Simulation summary

HSE06 predicts that TiV2Co in Immm has a N(E) within ~0.2 eV of EF of 0.478 states/eV per atom and a ⟨vF⟩ of 4.591 10⁵ m/s.
r2SCAN gives Sc3InAlN5 in R3m (pressure: 6 GPa) a directionally averaged hole effective mass (harmonic mean) of 0.654 mₑ.
PET-OMAD-S (machine-learned potential) predicts that RuPtP in F-43m has a V/N of 14 Å^3/atom.
HSE06 gives KZn4As3 in P4/mmm a calculated minimum direct band gap of 0.809 eV.
r2SCAN predicts that ZrPt3Ge2Si2 in Pm has an elastic Debye temperature θD of 271.4 K.
PET-OMat-S (machine-learned potential) predicts that PbCdTeSe in P4/mmm has a Voigt–Reuss–Hill shear modulus of 21.34 GPa, a Hill-averaged Young's modulus of 54.66 GPa, a second-order elastic constant C11 of 61.52 GPa, a second-order elastic constant C12 of 37.19 GPa, a second-order elastic constant C13 of 17.89 GPa and a second-order elastic constant C33 of 107.5 GPa.
optB88-vdW gives Zr2TiCo3Cu6 in Fmmm (biaxial ε∥ = +1.6%, (001) plane) a N(E) within ~0.4 eV of EF of 0.374 states/eV per atom.
LAK gives Pb5SiO8 in P-1 a median of the optical transition energies of 5.577 eV.